First-principles data

Q: What does DFT (PBEsol) give for AgInSi [I4mm, #107] (remark: doubtful)?
A: The average Ag-site bond length (4 nearest neighbors) is 2.745 Å.

Q: What does r2SCAN meta-GGA give for TiSiC2 [Cm, #8] (+2.4% biaxial strain in the (001) plane)?
A: The m_h* (harmonic average over directions) is 1.117 m0.